Simulation summary

Calculations on CH4N2Se [Pmc21, #26] with rVV10 (remark: doubtful) yield a hole effective mass mh* harmonically averaged over directions of 1.054 m₀.